Crystal, Functional, Remark, "Adsorption Gibbs free energy ΔG_ads(T, p) at T = 200 °C and p = 10 Pa, harmonic approximation [eV]", "Adsorption Gibbs free energy ΔG_ads(T, p) at T = 300 °C and p = 10 Pa, harmonic approximation [eV]", "Adsorption Gibbs free energy ΔG_ads(T, p) at T = 400 °C and p = 10 Pa, harmonic approximation [eV]"
H2O(ads) on Ni2Al3(10-11) with Al termination, RPBE//rev-vdW-DF2, the same calculation in rev-vdW-DF2 missed its lab check on binding energies, 0.66, 0.87, 1.08